DFT results

Ca4Ag3Au (space group Pmm2)
functional: DFT (r2SCAN)
reflectance (λ = 450 nm): 63 %
reflectance (λ = 550 nm): 65 %
reflectance (λ = 633 nm): 65 %
reflectance (λ = 650 nm): 66 %

intermetallic CaZrTiIr₂ (space group I4̄m2, No. 119)
functional: DFT (r2SCAN)
reflectance (λ = 450 nm): 43 %
reflectance (λ = 550 nm): 43 %
reflectance (λ = 633 nm): 43 %
reflectance (λ = 650 nm): 44 %